Calculated properties

crystal  case  method  θ_max(Cl–Nb–Cl) [degrees]
gaseous NbPhCl4⁻  doublet, anion of: tetrachloro(phenyl)niobium  ωB97X-D3(BJ)  179